Simulation summary

| Formula | Symmetry | Case | Method | DOS near EF (about ±0.2 eV) [states/eV per atom] |
|---|---|---|---|---|
| HfSTe | P3m1 | sheet, 2 layers | TM | 0.196 |
| CuSr2O2ClI | I4mm | (100) facet, 9.9 Å film | r2SCAN meta-GGA | 0.289 |
| Pd7Ti | I4/mmm | (100) facet, 9.7 Å film | HSE06 hybrid DFT | 0.394 |
| Ti6BP2 | P-62m | (10-10) facet, 16.9 Å film | HSE06 hybrid DFT | 0.446 |